First-principles data

Formula	Symmetry	experimental value	Functional	CBM effective mass [m0]
LuBr3	R-3, no. 148	-	DFT-r2SCAN	1.42
TaSbO4	C2/c, no. 15	-	DFT-r2SCAN	2.06
MgHgO2	R-3m	-	DFT-r2SCAN	0.48
GeIBr	Pmmn, no. 59	-	DFT-r2SCAN	0.20
InGeS	R-3m, no. 166	-	r²SCAN+rVV10	0.10
Hg2MoO4	P2/c, no. 13	-	r²SCAN+rVV10	0.73
PbZr(AsO4)2	C2/m, no. 12	-	DFT-r2SCAN	0.85
cubic perovskite SrTiO3	-	electron mass = 1.3 m_e (density-of-states, degenerate n-type, Schottky barrier tunnelling)	DFT-r2SCAN	0.69